Calculated properties

chalcopyrite ZnSnAs$_2$ (I$\bar{4}$2d, No. 122), NSP calculation by DFT (r2SCAN) => formation energy -0.26 eV per atom [measured: ZnSnAs2 (I-42d): formation enthalpy = -58.6 kJ/mol]
Ba$_3$Mn$_2$O$_8$ (R$\bar{3}$m, No. 166) by r²SCAN+U => density 5.33 g/cm³, energy above competing phases 0 meV/atom [measured: density = 5.25 g/cm³]